DFT results

With HSE06+D3, we obtain for AlAsSiS (P3m1) a theoretical energy band gap of 1.93 eV.
With HSE06, we obtain for intermetallic AgSn (Amm2) a formation energy from the elements of 0.12 eV/atom.
With PBEsol+DMFT, we obtain for TiO₂-II (Pbcn) (-1.5% biaxial strain in the (001) plane) a maximum long-time d-shell magnetic moment in the paramagnetic phase of 0.027 μB and a largest equal-time local magnetic moment of any d shell of 1.155 μB.
With r2SCAN, we obtain for intermetallic LiSrBi (P6₃/mmc) a strong optical absorption onset E_onset at 10 μm⁻¹ of 2.114 eV, an optical reflectance for 589 nm light of 37.93 %, a n(589 nm) of 4.154, an extinction coefficient at 589 nm of 0.457, a n(193 nm) of 0.893 and an extinction coefficient at 193 nm of 1.835.
Calculations on the silver indium zirconium selenide AgInZrSe₃ (P2₁/m) with r2SCAN yield a formation energy from the elements of -0.91 eV/atom.
Calculations on the bismuth aluminum gallium oxide Bi₄Al₃GaO₁₂ (P-1) with HSE06 yield a theoretical direct gap E_g,dir of 3.896 eV.
With HSE06, we obtain for MgYAlPb2 (P3m1) a formation energy from the elements of -0.26 eV/atom.
Calculations on CdScSe2 (R-3m) with r2SCAN yield a mass per unit volume of 5.704 g/cc, a mean nearest-neighbour (NN) spacing of 2.795 angstrom, a unit-cell edge length a of 3.868 angstrom, a unit cell dimension c of 21.26 angstrom and an average nearest-neighbor distance at the 6-coordinate Cd site of 2.972 angstrom.
Calculations on the titanium nickel phosphide TiNiP (P-6m2) with r2SCAN yield a formation energy from the elements of -1.01 eV/atom.
With PBEsol, we obtain for intermetallic BaAgGa₃ (I4mm) (+0.8% biaxial strain in the (001) plane) (remark: without LO-TO splitting) a highest optical phonon frequency at Γ of 169 cm-1.
Calculations on In₄BAs₅ (R3m) with PET-OMat-S (machine-learned potential) yield a K_0 of 54 GPa.
Calculations on SrCO₃ (C2/m) with PBEsol yield a structural energy difference relative to the R3m form of 6.01 meV atom⁻¹.